formula, case, theory, remark, result
the reaction (CH3)3CNH2* → CH3C(CH2)(CH3)NH2* + H* on Rh(111) precovered with 6.0 Cl per nm², 1.01 nm² cell, harmonic transition-state theory on optB88-vdW//rev-vdW-DF2, "the same calculation in rev-vdW-DF2 missed its lab check on clean surfaces' barriers; the barrier may be too high, as the path starts above the reactants' lowest state; any barrier to entering the layer is left out; may be too fast, as any rise to the separated fragments isn't counted", "common logarithm of the reaction probability per surface collision from the gas phase at 300 °C, layer blocking not included -0.5"
(CH₃)₃CNH₂* → CH₃C(CH₂)(CH₃)NH₂* + H* on Mo(110) precovered with 10.7 CO/nm², cell cross-section 1.12 nm^2, harmonic transition-state theory on r2SCAN+rVV10//rev-vdW-DF2, "the same calculation in rev-vdW-DF2 missed its lab check on clean surfaces' barriers; any barrier to entering the layer is left out; may be too fast, as any rise to the separated fragments isn't counted", "common logarithm of the reaction probability per surface collision from the gas phase at 300 °C, layer blocking not included -4.5"
hydrogen loss from adsorbed SiHCl₃ (SiHCl₃* → SiCl₃* + H*) on the Si-terminated C54-TiSi₂(111) slab carrying 1.7 preadsorbed C₆H₆/nm², cell cross-section 1.82 nm^2, harmonic transition-state theory on rev-vdW-DF2, "this method missed its lab check on clean surfaces' barriers; any barrier to entering the layer is left out; no saddle, as the path falls straight to the products; may be too fast, as any rise to the separated fragments isn't counted", "common logarithm of the reaction probability per surface collision from the gas phase at 300 °C, layer blocking not included -0.1"
reaction Ru(cymene)(chd)* → Ru(chd)* + cymene* on Ru(10-15) precovered with 5.9 O per nm², "1.69 nm² cell, chd: 1,3-cyclohexadiene, cymene: p-cymene", harmonic transition-state theory on r2SCAN+rVV10//rev-vdW-DF2, "the same calculation in rev-vdW-DF2 missed its lab check on clean surfaces' barriers; the barrier may be far too high, as the path may not begin at the reactant's lowest pose; the layer rearranges into a higher form than its reference, and a lower one may exist; the search may have missed a lower arrangement of the layer; the path may rise further; only an estimate, as no saddle converged; may be too fast, as any rise to the separated fragments isn't counted", "common logarithm of the reaction probability per surface collision from the gas phase at 300 °C, layer blocking not included 0.0"
CH₃CH₂I* → C₂H₅* + I* on Cp-precovered Ir(111) (1.9 Cp/nm²), cell cross-section 1.61 nm^2, harmonic transition-state theory on r2SCAN+rVV10//rev-vdW-DF2, the same calculation in rev-vdW-DF2 missed its lab check on clean surfaces' barriers; the layer has a lower arrangement that the search missed; any barrier to entering the layer is left out; further bonds break past the saddle, "common logarithm of the reaction probability per surface collision from the gas phase at 300 °C, layer blocking not included 0.0"
the reaction Al(CH3)2Cl* → Al(CH3)2* + Cl* on Al-terminated RuAl(100) precovered with 2.5 (EtCp) per nm², 1.61 nm² cell, harmonic transition-state theory on rev-vdW-DF2, "this method missed its lab check on clean surfaces' barriers; the saddle has no imaginary mode on a rigid slab; the layer rearranges into a higher form than its reference, and a lower one may exist; the search may have missed a lower arrangement of the layer; any barrier to entering the layer is left out; may be too fast, as any rise to the separated fragments isn't counted", "common logarithm of the reaction probability per surface collision from the gas phase at 300 °C, layer blocking not included -1.8"
the reaction Ni(CH2CHCH2)2* → Ni(CH2CHCH2)(CH2CCH2)* + H* on Si-terminated NiSi2(111) precovered with 5.2 CH2CHCH2 per nm², 1.15 nm² cell, harmonic transition-state theory on RPBE//rev-vdW-DF2, "the layer has a lower arrangement that the search missed; the surface itself rearranges; the search may have missed a lower arrangement of the layer; may be too fast, as any rise to the separated fragments isn't counted", "common logarithm of the reaction probability per surface collision from the gas phase at 300 °C, layer blocking not included -40.2"
Si₂H₆* dissociating to SiH₃SiH₂* + H* on Ni/Si-terminated NiSi(111) at 1.3 iPr-amd/nm², "1.54 nm² cell, iPr-amd: N,N'-diisopropylacetamidinate", harmonic transition-state theory on r2SCAN+rVV10//rev-vdW-DF2, "the same calculation in rev-vdW-DF2 missed its lab check on clean surfaces' barriers; the layer rearranges into a higher form than its reference, and a lower one may exist; the barrier may be far too high, as the top wasn't joined to the reactant; any barrier to entering the layer is left out; no saddle, as the path falls straight to the products", "common logarithm of the reaction probability per surface collision from the gas phase at 300 °C, layer blocking not included 0.0"
reaction SiH3CH3* → CH3* + SiH3* on Si-terminated PtSi(011) (axes b < a < c) precovered with 15.8 Si per nm², cell cross-section 1.58 nm^2, harmonic transition-state theory on RPBE//rev-vdW-DF2, the search may have missed a lower arrangement of the layer, log₁₀ of the surface reaction probability per collision from the gas phase at 300 °C -21.8
Co(CH₂CHCH₂)(CO)₃* ⟶ Co(CO)₃* + CH₂CHCH₂* on Co/Si-terminated CoSi(100) with an I areal density of 5.1 atoms per nm², cell cross-section 1.56 nm^2, harmonic transition-state theory on r2SCAN+rVV10//rev-vdW-DF2, "the same calculation in rev-vdW-DF2 missed its lab check on clean surfaces' barriers; any barrier to entering the layer is left out; the slab's lower magnetic state isn't used; may be too fast, as any rise to the separated fragments isn't counted", "common logarithm of the reaction probability per surface collision from the gas phase at 300 °C, layer blocking not included -10.1"
splitting of surface-bound SiHCl₃ into adsorbed SiCl₃ and one hydrogen adatom on the silicon-terminated (101̄2) face of NbSi₂ precovered with 5.2 iodine atoms per square nanometer, cell cross-section 1.53 nm^2, harmonic transition-state theory on RPBE//rev-vdW-DF2, "may be too fast, as any rise to the separated fragments isn't counted", "common logarithm of the reaction probability per surface collision from the gas phase at 300 °C, layer blocking not included -18.4"
the reaction Si2Cl6* → 2 SiCl3* on Si-terminated CoSi2(111) precovered with 3.4 acac per nm², "1.49 nm² cell, acac: acetylacetonate", harmonic transition-state theory on RPBE//rev-vdW-DF2, "the layer has a lower arrangement that the search missed; counts from the reactant's rearranged layer; the top may be too high, as its layer is in a higher form than the reactant's; the barrier may be too low, as DFT didn't follow the whole path; may be too fast, as any rise to the separated fragments isn't counted", "common logarithm of the reaction probability per surface collision from the gas phase at 300 °C, layer blocking not included -20.3"
reaction Cu(hfac)(cod)* → Cu(CF3C(O)CC(CF3)O)(cod)* + H* on Al-terminated θ-CuAl2(001) precovered with 3.8 C2H5 per nm², "1.83 nm² cell, cod: 1,5-cyclooctadiene, hfac: hexafluoroacetylacetonate", harmonic transition-state theory on optB88-vdW//rev-vdW-DF2, "the same calculation in rev-vdW-DF2 missed its lab check on clean surfaces' barriers; the surface itself rearranges; the layer rearranges into a higher form than its reference, and a lower one may exist; may be too fast, as any rise to the separated fragments isn't counted", "common logarithm of the reaction probability per surface collision from the gas phase at 300 °C, layer blocking not included -3.5"